Computed values

Calculations on the dissociation of adsorbed SiH$_2$Cl$_2$ into adsorbed SiH$_2$Cl and adsorbed Cl on the Si-terminated (111) surface of CoSi$_2$ precovered with 9.0 Cl per nm² (slab cell with a surface area of 1.12 nm²) with harmonic transition-state theory on rev-vdW-DF2 (remark: this method missed its lab check on clean surfaces' barriers; the surface itself rearranges; the barrier may be too high, as the path starts above the reactants' lowest state; may include a further rebuilding of the surface) yield a log₁₀ of the forward rate constant k$_f$ (s⁻¹) at 200 °C of -24.7, a log₁₀ of the forward rate constant k$_f$ (s⁻¹) at 300 °C of -18.6 and a log₁₀ of the forward rate constant k$_f$ (s⁻¹) at 400 °C of -14.3.

Calculations on the decomposition of IrF$_6$* to IrF$_5$* + F* over Al/Ir-terminated IrAl(110) in the presence of coadsorbed CH$_3$CH(CH$_2$)CH$_3$ (2.9 nm⁻²) (slab cell with a surface area of 1.02 nm²) with harmonic transition-state theory on rev-vdW-DF2 (remark: this method missed its lab check on clean surfaces' barriers; may be too fast, as any rise to the separated fragments isn't counted) yield a log₁₀ of the forward rate constant k$_f$ (s⁻¹) at 200 °C of 11.4, a log₁₀ of the forward rate constant k$_f$ (s⁻¹) at 300 °C of 11.6 and a log₁₀ of the forward rate constant k$_f$ (s⁻¹) at 400 °C of 11.8.

Calculations on the reaction Ni(CO)* → Ni* + CO* on Ni/Si-terminated NiSi(010) (axes b < a < c) with harmonic transition-state theory on RPBE//rev-vdW-DF2 (remark: the surface itself rearranges; no saddle was found on the path) yield a log₁₀ of the forward rate constant k$_f$ (s⁻¹) at 200 °C of 7.7, a log₁₀ of the forward rate constant k$_f$ (s⁻¹) at 300 °C of 8.7, a log₁₀ of the forward rate constant k$_f$ (s⁻¹) at 400 °C of 9.4 and a base-10 logarithm of the per-site reverse rate constant in s⁻¹ at 300 °C and unit coverages of 13.1.

With harmonic transition-state theory on optB88-vdW//rev-vdW-DF2, we obtain for SiCl$_2$* → SiCl* + Cl* on Rh(100) (remark: the same calculation in rev-vdW-DF2 missed its lab check on barriers; the saddle is mainly another motion than the bond's breaking) a log₁₀ of the forward rate constant k$_f$ (s⁻¹) at 200 °C of 9.9, a log₁₀ of the forward rate constant k$_f$ (s⁻¹) at 300 °C of 10.4, a log₁₀ of the forward rate constant k$_f$ (s⁻¹) at 400 °C of 10.7, a base-10 logarithm of the per-site reverse rate constant in s⁻¹ at 300 °C and unit coverages of -0.4 and a log10 of the reaction probability per incident gas molecule at 300 °C of 0.0.

With harmonic transition-state theory on RPBE//rev-vdW-DF2, we obtain for the reaction N2H4* → 2 NH2* on Ru(0001) precovered with 1.9 (MeCp) per nm² (1.59 nm² cell) a log₁₀ of the forward rate constant k$_f$ (s⁻¹) at 200 °C of 8.3, a log₁₀ of the forward rate constant k$_f$ (s⁻¹) at 300 °C of 9.0, a log₁₀ of the forward rate constant k$_f$ (s⁻¹) at 400 °C of 9.5 and a base-10 logarithm of the per-site reverse rate constant in s⁻¹ at 300 °C and unit coverages of -4.9.

With harmonic transition-state theory on rev-vdW-DF2, we obtain for the reaction CH3I* → CH3* + I* on Si-terminated HfSi(210) (axes b < c < a) (remark: this method missed its lab check on barriers) a log₁₀ of the forward rate constant k$_f$ (s⁻¹) at 200 °C of 6.4, a log₁₀ of the forward rate constant k$_f$ (s⁻¹) at 300 °C of 7.5, a log₁₀ of the forward rate constant k$_f$ (s⁻¹) at 400 °C of 8.2, a base-10 logarithm of the per-site reverse rate constant in s⁻¹ at 300 °C and unit coverages of -0.5 and a log10 of the reaction probability per incident gas molecule at 300 °C of -0.1.

With harmonic transition-state theory on RPBE//rev-vdW-DF2, we obtain for the reaction HfH(cyclo[CCHCHCHCH])Cp(NH)Cl* → Hf(cyclo[CCHCHCHCH])Cp(NH)Cl* + H* on Hf/N-terminated HfN(100) (remark: the saddle has no imaginary mode on a rigid slab) a log₁₀ of the forward rate constant k$_f$ (s⁻¹) at 200 °C of 2.0, a log₁₀ of the forward rate constant k$_f$ (s⁻¹) at 300 °C of 3.9, a log₁₀ of the forward rate constant k$_f$ (s⁻¹) at 400 °C of 5.1 and a base-10 logarithm of the per-site reverse rate constant in s⁻¹ at 300 °C and unit coverages of 7.6.

Calculations on CH$_4$* → CH$_3$* + H* on an Al$_3$Sc(111) slab (Al/Sc-terminated) with a preadsorbed CH$_3$ coverage of 8.6 nm⁻² (slab cell with a surface area of 1.16 nm²) with harmonic transition-state theory on r2SCAN+rVV10//rev-vdW-DF2 (remark: the same calculation in rev-vdW-DF2 missed its lab check on clean surfaces' barriers) yield a log₁₀ of the forward rate constant k$_f$ (s⁻¹) at 200 °C of -10.3, a log₁₀ of the forward rate constant k$_f$ (s⁻¹) at 300 °C of -6.8, a log₁₀ of the forward rate constant k$_f$ (s⁻¹) at 400 °C of -4.3, a base-10 logarithm of the per-site reverse rate constant in s⁻¹ at 300 °C and unit coverages of 3.2 and a log10 of the probability of reaction per impinging gas molecule at 300 °C, provided the layer does not block it of -18.1.

Calculations on the reaction MoH(NH3)Cp2* → Mo(NH3)Cp2* + H* on Mo/N-terminated β-Mo2N(001) with harmonic transition-state theory on optB88-vdW//rev-vdW-DF2 (remark: the same calculation in rev-vdW-DF2 missed its lab check on barriers; an adsorbate's ring lies on the surface, and has nearly left its metal) yield a log₁₀ of the forward rate constant k$_f$ (s⁻¹) at 200 °C of 11.5, a log₁₀ of the forward rate constant k$_f$ (s⁻¹) at 300 °C of 11.9, a log₁₀ of the forward rate constant k$_f$ (s⁻¹) at 400 °C of 12.1 and a base-10 logarithm of the per-site reverse rate constant in s⁻¹ at 300 °C and unit coverages of 11.1.

Calculations on CH$_3$CH$_2$I* dissociation to CH$_3$CHI* + H* on Br/Mo(110) with 5.3 Br atoms/nm² (slab cell with a surface area of 1.12 nm²) with harmonic transition-state theory on RPBE//rev-vdW-DF2 (remark: the layer rearranges into a higher form than its reference, and a lower one may exist; the path may rise further; only an estimate, as no saddle converged; further bonds break past the saddle; the reactant is unbound in this method, so this means little) yield a log₁₀ of the forward rate constant k$_f$ (s⁻¹) at 200 °C of -5.2, a log₁₀ of the forward rate constant k$_f$ (s⁻¹) at 300 °C of -1.9 and a log₁₀ of the forward rate constant k$_f$ (s⁻¹) at 400 °C of 0.4.

With harmonic transition-state theory on rev-vdW-DF2, we obtain for the reaction NiO(tmeda)* → Ni(tmeda)* + O* on Ni(111) (tmeda: tetramethylethylenediamine) (remark: this method missed its lab check on barriers; the saddle has no imaginary mode on a rigid slab) a log₁₀ of the forward rate constant k$_f$ (s⁻¹) at 200 °C of 12.2, a log₁₀ of the forward rate constant k$_f$ (s⁻¹) at 300 °C of 12.3, a log₁₀ of the forward rate constant k$_f$ (s⁻¹) at 400 °C of 12.4 and a base-10 logarithm of the per-site reverse rate constant in s⁻¹ at 300 °C and unit coverages of 12.0.

Calculations on the reaction dmap* → CH3N(CH3)CH2C(CH3)O* + H* on Al/Ni-terminated NiAl(110) precovered with 6.4 O per nm² (0.94 nm² cell, dmap: 1-dimethylamino-2-propoxide) with harmonic transition-state theory on RPBE//rev-vdW-DF2 (remark: the barrier may be too high, as the path starts above the reactants' lowest state; the surface itself rearranges; the search may have missed a lower arrangement of the layer) yield a log₁₀ of the forward rate constant k$_f$ (s⁻¹) at 200 °C of 2.6, a log₁₀ of the forward rate constant k$_f$ (s⁻¹) at 300 °C of 4.7 and a log₁₀ of the forward rate constant k$_f$ (s⁻¹) at 400 °C of 6.2.